HSE06 hybrid DFT gives Hf$_4$FeSi [P4/mcc] a density of states N(E) averaged over approximately E$_F$ ± 0.4 eV of 0.673 states/eV per atom.

DFT (PBEsol) gives neutral Zr$_{i}$ in ScZr$_4$N [P$\bar{1}$] (36 atoms/cell) a density of states N(E) averaged over approximately E$_F$ ± 0.4 eV of 0.958 states/eV per atom.

GFN1-xTB (tight binding) gives neutral Vac$_{Si}$ (site 7 of 7) in Si$_7$C$_5$ [Pm] (24 atoms/cell) a density of states N(E) averaged over approximately E$_F$ ± 0.4 eV of 0.193 states/eV per atom.

WC predicts that VSn$_4$Se$_{10}$ [C2/m] has a density of states N(E) averaged over approximately E$_F$ ± 0.4 eV of 0.449 states/eV per atom, a spin polarization P close to the Fermi level of 36.33 % and a maximum local spin moment of 1.261 μ_B.